[GW (G0W0@LDA)] zinc-blende CdTe [F-43m], +1.2% biaxial strain in the (001) plane: calculated E_gap = 1.06 eV [experimental value: unstrained CdTe (zincblende, F-43m): band gap 1.56 eV (300 K)]
[PBEsol] silver strontium phosphide Ag₄SrP₂ [R3̄m]: volume = 19.0 A^3/atom
[rev-vdW-DF2] RuAsSb [Pmn2₁]: frequency of the lowest Γ-point optical mode (negative values denote imaginary frequencies) = 93.87 cm^-1
[PBEsol] gold manganese titanium oxide AuMn₂TiO₄ [Pmmm]: DOS near EF (about ±0.2 eV) = 0.215 states/eV per atom, spin polarisation near the Fermi level = -63.95 %, largest local spin magnetic moment μ_spin = 3.904 μ_B
[HSE06@PBE] lithium hafnium selenide Li₆Hf₂Se₇ [C2/c]: calculated E_gap = 2.52 eV
[LDA+U] Cd₂Zn₃SeTe₄ [R3m], at 0.5 GPa: calculated E_gap = 0.44 eV
[PW91] KGeAsCl₂ [P6̄m2], at 4.5 GPa: calculated E_gap = 0.00 eV
[PBEsol] wurtzite gallium antimonide [P6₃mc]: volume = 28.6 A^3/atom
[PBE] cubic lead titanate [Pm3̄m], started as Pm-3m: unit-cell edge length a = 3.969 Å, mass density = 8.050 g/cm3, mean nearest-neighbor separation = 2.149 Å, minimum distance from Pb to any other atom = 2.806 Å [experimental value: a = 3.96 Å (cubic perovskite); PbTiO3 (tetragonal, P4mm): density 7.94 g/cm³ (calculated from crystal structure)]
[r2SCAN+rVV10] strontium titanium niobium oxide Sr₂TiNbO₆ [I4/m], +1.5% biaxial strain in the (001) plane: DOS near EF (about ±0.2 eV) = 0.218 states/eV per atom
[revPBE] HfZr₂CN₂ [Imm2], +1.8% shear strain between [010] and [100]: DOS near EF (about ±0.2 eV) = 0.276 states/eV per atom
[PBE] hafnium niobium aluminum carbide HfNbAlC [P3̄m1] (remark: doubtful: it includes the strain energy of another functional's geometry): formation enthalpy = -0.65 eV atom⁻¹